## Hg2Mo2O7 [P-1], at 300 K
DFT (r2SCAN) results
frequency below which heat is carried (50%): 41 cm-1
frequency below which heat is carried (90%): 589 cm-1

## La2O2Se (lanthanum oxyselenide) [P-3m1], at 300 K
DFT (r2SCAN) results
frequency below which heat is carried (50%): 70 cm-1
frequency below which heat is carried (90%): 118 cm-1

## half-Heusler DyPdBi, at 300 K
DFT (r2SCAN) results
frequency below which heat is carried (50%): 54 cm-1
frequency below which heat is carried (90%): 109 cm-1

## GaS (gallium monosulfide) [P-6m2], at 300 K
r2SCAN+rVV10 results
frequency below which heat is carried (50%): 70 cm-1
frequency below which heat is carried (90%): 130 cm-1

## Ca2CuZn2As3 [P63/mmc], at 300 K
DFT (r2SCAN) results
frequency below which heat is carried (50%): 54 cm-1
frequency below which heat is carried (90%): 115 cm-1

## ordered GeSe0.5S0.5 [P21/m], at 600 K
r2SCAN+rVV10 results
frequency below which heat is carried (50%): 52 cm-1
frequency below which heat is carried (90%): 111 cm-1

## Bi3ScS6 [P21/m], at 300 K
r2SCAN+rVV10 results
frequency below which heat is carried (50%): 39 cm-1
frequency below which heat is carried (90%): 156 cm-1

## La3ScS6 [Pnnm], at 600 K
DFT (r2SCAN) results
frequency below which heat is carried (50%): 49 cm-1
frequency below which heat is carried (90%): 135 cm-1

## Na4P2S6 (sodium hexathiohypodiphosphate) [C2/m], at 300 K
DFT (r2SCAN) results
frequency below which heat is carried (50%): 46 cm-1
frequency below which heat is carried (90%): 147 cm-1

## AgMnF6 [P-1], at 300 K
r2SCAN+U results
frequency below which heat is carried (50%): 50 cm-1
frequency below which heat is carried (90%): 281 cm-1

## Ca2Ga2O5 [Ima2], at 300 K
DFT (r2SCAN) results
frequency below which heat is carried (50%): 63 cm-1
frequency below which heat is carried (90%): 254 cm-1

## Ag2MgGeTe4 [I-42m], at 300 K
r2SCAN+rVV10 results
frequency below which heat is carried (50%): 28 cm-1
frequency below which heat is carried (90%): 82 cm-1

## Mg2Pt3O8 [C2/m], at 600 K
DFT (r2SCAN) results
frequency below which heat is carried (50%): 65 cm-1
frequency below which heat is carried (90%): 163 cm-1

## Y3VO6 [R-3], at 600 K
r2SCAN+U results
frequency below which heat is carried (50%): 71 cm-1
frequency below which heat is carried (90%): 201 cm-1

## Mg6ZnMnO8 [P4/mmm], at 600 K
r2SCAN+U results
frequency below which heat is carried (50%): 70 cm-1
frequency below which heat is carried (90%): 311 cm-1

## Ga4B6O15 [R3], at 600 K
DFT (r2SCAN) results
frequency below which heat is carried (50%): 66 cm-1
frequency below which heat is carried (90%): 129 cm-1

## Ga2Al2Sb2O9 [Pbam], at 600 K
DFT (r2SCAN) results
frequency below which heat is carried (50%): 62 cm-1
frequency below which heat is carried (90%): 442 cm-1

## VSbO4 (vanadium antimonate) [P21/c], at 600 K
DFT (r2SCAN) results
frequency below which heat is carried (50%): 100 cm-1
frequency below which heat is carried (90%): 256 cm-1

## rock-salt CaO [Fm-3m], at 300 K
DFT (r2SCAN) results
frequency below which heat is carried (50%): 155 cm-1
frequency below which heat is carried (90%): 280 cm-1

## AlSe (aluminium monoselenide) [P63mc], at 600 K
r2SCAN+rVV10 results
frequency below which heat is carried (50%): 67 cm-1
frequency below which heat is carried (90%): 113 cm-1

## Mn4RhS8 [C2/m], at 300 K
DFT (r2SCAN) results
frequency below which heat is carried (50%): 63 cm-1
frequency below which heat is carried (90%): 118 cm-1

## YbAgO2 [R-3m], at 300 K
DFT (r2SCAN) results
frequency below which heat is carried (50%): 64 cm-1
frequency below which heat is carried (90%): 147 cm-1

## Ca2GeB2O7 [P-421m], at 300 K
DFT (r2SCAN) results
frequency below which heat is carried (50%): 86 cm-1
frequency below which heat is carried (90%): 170 cm-1

## BaMn(SeO4)2 [R-3], at 300 K
r2SCAN+U results
frequency below which heat is carried (50%): 51 cm-1
frequency below which heat is carried (90%): 154 cm-1